Computed values

According to r2SCAN+rVV10, LiPbBr3 (Cmcm) has a crystallographic density Dx of 5.80 g cm⁻³, an energy relative to competing phases of -3 meV atom⁻¹ and a cohesive energy of 3.16 eV/atom.
At the r2SCAN+rVV10 level, Mg2HgZn2Se5 (I-4m2) shows a crystallographic density Dx of 5.13 g cm⁻³, an energy relative to competing phases of 29 meV atom⁻¹ and a cohesive energy of 3.07 eV/atom.
At the r2SCAN+rVV10 level, Cs2TlTaSe4 (I-42m) shows a crystallographic density Dx of 5.55 g cm⁻³ and a cohesive energy of 4.02 eV/atom.
According to PBE, LuSeCl (P2_1/c) has a crystallographic density Dx of 6.21 g cm⁻³, an energy relative to competing phases of 88 meV atom⁻¹ and a cohesive energy of 4.67 eV/atom.
At the r2SCAN level, TiFe2Al5 (I4/mmm) shows a crystallographic density Dx of 4.33 g cm⁻³, a cohesive energy of 4.32 eV/atom and a DOS at EF of 0.471 per eV per atom.
At the r2SCAN level, MgFeInTe4 (P3m1) shows a crystallographic density Dx of 5.08 g cm⁻³, an energy relative to competing phases of 87 meV atom⁻¹ and a cohesive energy of 2.98 eV/atom.
According to r2SCAN, Rb2MgHgF6 (Fm-3m) has a crystallographic density Dx of 5.39 g cm⁻³, an energy relative to competing phases of -5 meV atom⁻¹ and a cohesive energy of 3.76 eV/atom.
At the r2SCAN+U+rVV10 level, AlMoCl6 (R-3) shows a crystallographic density Dx of 3.02 g cm⁻³ and an energy relative to competing phases of 6 meV atom⁻¹.
According to r2SCAN, MnFeCrS4 (Imma) has a crystallographic density Dx of 3.75 g cm⁻³, an energy relative to competing phases of 32 meV atom⁻¹, a cohesive energy of 4.20 eV/atom and a DOS at EF of 0.04 per eV per atom.
According to r2SCAN, CePt2B (P6_222) has a crystallographic density Dx of 12.99 g cm⁻³, an energy relative to competing phases of -11 meV atom⁻¹, a cohesive energy of 6.37 eV/atom and a DOS at EF of 0.36 per eV per atom.
At the PBE level, Ba2HgO (Cmme) shows a crystallographic density Dx of 5.52 g cm⁻³, a cohesive energy of 3.25 eV/atom and a DOS at EF of 0.61 per eV per atom.
According to r2SCAN, lithium tantalate (LiTaO3) (Im-3) has a crystallographic density Dx of 7.31 g cm⁻³, an energy relative to competing phases of 42 meV atom⁻¹ and a cohesive energy of 6.51 eV/atom. Experimentally, LiTaO3 (trigonal, R3c) has a density of 7.454 g/cm³ (298 K, X-ray density).